Simulation summary

Calculations on a nanosheet of orthorhombic VOBr$_2$ (vanadium(IV) oxybromide) [Immm] (1L) with r2SCAN+D3(BJ) yield an IP of 6.74 eV.

Calculations on Br substituting for I in a sheet of ThNI (12.5% Br) with HSE yield a calculated maximum gap around the Fermi energy of 3.947 eV and a calculated energy gap between occupied and unoccupied states of 3.947 eV.

With PET-MAD-S 1.6 (machine-learned potential), we obtain for hexagonal Au$_2$CuSn$_3$ [P6$_3$22] a volume per atom of 21.7 Å³ per atom.

Calculations on Ag on the Ti site ($\mathrm{Ag_{Ti}}$) (site 1 of 3) in orthorhombic Ti$_3$TaAl$_8$ [Amm2] (1/9 substitution) with GGA-PBEsol yield an electronic density of states near the Fermi level (within about 0.4 eV) of 0.437 states/eV per atom.

With HSE, we obtain for triclinic ordered Ba$_{0.5}$Sr$_{1.5}$Cu$_2$O$_3$ [P1] an E$_{form}$ of -1.79 eV atom⁻¹.

With r²SCAN, we obtain for a (110) slab of cubic ThS$_2$ (thorium disulphide) [Fm$\bar{3}$m] (11.7 Å thick) an electron affinity χ of 2.71 eV.

With optB88-vdW, we obtain for a neutral N interstitial in cubic Hf3N4 [I-43d] (28-atom cell) a net spin magnetisation per cell of 0.998 Bohr magnetons and a maximum atom-resolved spin moment of 0.239 Bohr magnetons.

Calculations on a neutral H interstitial in HfTa4Nb2C7 [P-1] (28-atom cell) with r²SCAN yield a largest atomic shift in the host crystal of 0.159 angstrom.

With HSE, we obtain for Fe on the W site ($\mathrm{Fe_{W}}$) (6-fold site) in orthorhombic NbWS$_3$Te [Pmm2] (with 12.5% iron) an electronic density of states near the Fermi level (within about 0.4 eV) of 0.215 states/eV per atom.

With vdW-DF, we obtain for a tetragonal AuAg$_8$(100) slab [I4/mmm] (12.9 Å thick) (remark: doubtful) an electronic density of states near the Fermi level (within about 0.2 eV) of 0.257 states/eV per atom.

With r²SCAN, we obtain for a tetragonal Hf$_3$Zr$_2$CN$_4$(110) slab [I4mm] (4.5 Å thick) a work function of 2.78 eV.

With r²SCAN, we obtain for monoclinic ordered AgCuAl$_{0.5}$In$_{0.5}$GaSe$_2$Te$_2$ [C2] a harmonic mean of the directional hole effective masses of 0.232 m₀ and an enthalpy of mixing ΔH$_{mix}$ from the C2 end members AgCuAlGaSe$_2$Te$_2$ and AgCuInGaSe$_2$Te$_2$ of 3.763 meV per atom.